baddeleyite-type HfO$_2$, Y-for-Hf substitution (YHf), charge 0, spin 1/2, about C1 symmetry, nucleus: O with 3 Hf at 2.04 to 2.15 Å, 2.69 Å from the atom with the most spin by r²SCAN on HSE06 geometries (remark: a lower, rearranged state exists) => nuclear quadrupole coupling constant of ¹⁷O -0.46 MHz, spin density integrated over the atom's Voronoi cell 0.034 electrons
α-quartz SiO$_2$, Fe-for-Si substitution (FeSi), charge -1, spin 5/2, about C2 symmetry, nucleus: O with 2 Si at 1.60 to 1.62 Å, 4.34 Å from the atom with the most spin, mean of 2 alike by r²SCAN on HSE06 geometries => nuclear quadrupole coupling constant of ¹⁷O -4.98 MHz, spin density integrated over the atom's Voronoi cell 0.004 electrons